Calculated properties

HISS run on Ga2B2P3Sb in R3m, on the lattice of Al2B2P3Sb finished: calculated Eg (direct) = 1.645 eV